First-principles data

1. Mg₃Rh₂RuSn₃ [P6̄2m, #189], (101̄0) slab, 13.0 Å thick: rMS-RPBEl (remark: doubtful: it includes the strain energy of another functional's geometry) specific surface energy 1.30 J/m^2
2. Cl₅RbSn₂ [Fmmm, #69], Au incorporated on the Sn sublattice (Au_Sn), 1 in every 8 substituted: r2SCAN-L total spin magnetic moment of the cell 1.001 Bohr magnetons, largest local spin magnetic moment μ_spin 0.217 Bohr magnetons
3. BiKNaSbZn₂ [Cm, #8]: DFT-LDA calculated E_gap 0.00 eV
4. CdSiN2 [I-42d], (110) surface, 10.1 Å film: HSE electron affinity (EA) 3.56 eV
5. Al₇Ba₂Zn [P4̄m2, #115], neutral Al self-interstitial (Alᵢ), 40-atom supercell: r²SCAN electronic DOS in a window of about ±0.4 eV centered on the Fermi energy 0.272 states/eV per atom
6. Sr3In8Sn3 [C2/m], neutral In vacancy (5-fold site), 28-atom cell, from the pure elements: PET-OMAD-S (machine-learned potential) energy of formation 0.29 eV
7. DyPd2Sn [Fm-3m], Ga substituting for Sn, 1 in 8: GGA-PBEsol (remark: doubtful: the run may have ended in a false, metastable or unconverged electronic or spin state) ΔE_sub 0.42 eV
8. L12 AuCu₃ [Pm3̄m, #221]: SG4 electronic DOS in a window of about ±0.4 eV centered on the Fermi energy 0.289 states/eV per atom
9. F₆K₂LiNi [Fm3̄m, #225], Cs incorporated on the K sublattice (Cs_K), 1 in every 6 substituted: GGA-PBEsol (remark: doubtful) ΔE_sub 0.47 eV
10. AsAuC₂Ta₄ [P6̄m2, #187], (112̄0) slab, 8.1 Å thick: HISS work function φ 4.22 eV
11. Ag₂CaF₈Ge [Cmmm, #65], neutral Ge-on-Ag antisite (Ge_Ag), 24-atom supercell: WC calculated largest gap near E_F 1.497 eV, calculated E_LUMO − E_HOMO 0.000 eV
12. WMo6 [I4/mmm]: GGA-PBEsol electronic DOS in a window of about ±0.4 eV centered on the Fermi energy 0.638 states/eV per atom
13. La₄P₃SbY₂ [Amm2, #38]: r²SCAN average volume per atom 27.2 Å³ per atom
14. CoMo₅Ta₆ [Immm, #71]: optPBE-vdW (remark: doubtful: it includes the strain energy of another functional's geometry) ΔE_f -0.18 eV/atom
15. CHfRu₃ [Pm3̄m, #221], Sc incorporated on the Hf sublattice (Sc_Hf), 1 in every 8 substituted: r²SCAN lattice parameter along the a axis 4.059 Å, mean dopant-site bond length (CN = 12) 2.891 Å, relative variation of the volume per atom -0.035 %
16. CdInGaO4 [Cm], neutral In vacancy (6-fold site), 28-atom cell: HSE calculated largest gap near E_F 0.871 eV, calculated E_LUMO − E_HOMO 0.000 eV, total spin magnetic moment of the cell 3 Bohr magnetons, largest local spin magnetic moment μ_spin 0.658 Bohr magnetons
17. SrRh2P2 [I4/mmm], As substituting for P, 1 in 10: r2SCAN+SOC (remark: doubtful: it includes the strain energy of another functional's geometry) ΔE_sub 0.36 eV
18. NbPd₅ [C2/m, #12], Pt incorporated on the Pd sublattice (Pt_Pd) (site 2 of 3), 3.33% Pt doping: rMS-RPBEl electronic DOS in a window of about ±0.4 eV centered on the Fermi energy 0.786 states/eV per atom
19. OSiY [R3̄m, #166], (112̄0) slab, 7.5 Å thick: r²SCAN specific surface energy 1.44 J/m^2
20. AlAu₂Ti [P4/mmm, #123], (110) slab, 6.5 Å thick: PBEsol+SOC largest local spin magnetic moment μ_spin 0.807 Bohr magnetons, largest absolute orbital contribution to an atom's magnetic moment 0.034 Bohr magnetons
21. CaMg5La2 [I4/mmm]: GGA-PBEsol average volume per atom 27.7 Å³ per atom
22. CdS₂TeZn₂ [P3m1, #156], neutral Cd-site vacancy (V_Cd), supercell size: 24 atoms, reference: pure elements: GGA-PBEsol (remark: doubtful) energy of formation 2.72 eV
23. Al₆Co₂RhRu₃ [Cmmm, #65]: r²SCAN bulk modulus 209 GPa
24. Ba₃BiNaO₆ [R3̄c, #167], Li incorporated on the Na sublattice (Li_Na), 1 in every 4 substituted: MS1 calculated largest gap near E_F 2.550 eV, calculated E_LUMO − E_HOMO 2.550 eV